When tetragonal Ir3Ni4(103) surface (I4/mmm) (terminated by half a plane of Ir over Ir and Ni) is calculated with DFT (r2SCAN), the surface formation energy is 2.56 J/m^2.

We ran DFT (r2SCAN) on the (110) surface of Sc3Pt2Au (P4/mmm) (ending in Sc3Pt2Au over Sc3Pt2Au) and found that its surface formation energy is 1.23 J/m^2.

When the (001) surface of bridgmanite (MgSiO3) (Pnma) (ending in 2 O over O) is calculated with DFT (r2SCAN), the surface formation energy is 1.20 J/m^2.

We ran DFT (r2SCAN) on orthorhombic In6Ni3La(010) surface (Pmmn) (terminated by Ni over half a plane of In, half a plane of In and LaNiIn2) and found that its surface formation energy is 1.28 J/m^2.

When monoclinic PuRb2O2Cl4(110) surface (C2/m) (terminated by Cl over Rb) is calculated with r2SCAN+rVV10, the surface formation energy is 0.23 J/m^2.

We ran DFT (r2SCAN) on the (10-11) surface of LiVS2 (P-3m1) (ending in half a plane of Li over S) and found that its surface formation energy is 0.63 J/m^2.

When monoclinic In9Ba19N9(100) surface (C2/m) (terminated by half a plane of Ba over BaIn3) is calculated with r2SCAN+rVV10, the surface formation energy is 0.59 J/m^2.

When tetragonal CaSr2SbN(001) surface (P4/mmm) (terminated by half a plane of Sr2N over CaSb) is calculated with r2SCAN+rVV10, the surface formation energy is 1.06 J/m^2.

When the (10-10) surface of WCoP2 (P63/mmc) (ending in P over WCo) is calculated with DFT (r2SCAN), the surface formation energy is 2.17 J/m^2.

When orthorhombic Sn3Ca3Sr4N2(010) surface (Cmmm) (terminated by Sn over Sr) is calculated with DFT (r2SCAN), the surface formation energy is 0.74 J/m^2.

When marcasite-type nickel diselenide(110) surface (terminated by Se over Se and 2 Ni) is calculated with DFT (r2SCAN), the surface formation energy is 0.72 J/m^2.

When monoclinic NbTaO5(001) surface (P21/c) (terminated by 2 O over Nb) is calculated with DFT (r2SCAN), the surface formation energy is 0.85 J/m^2.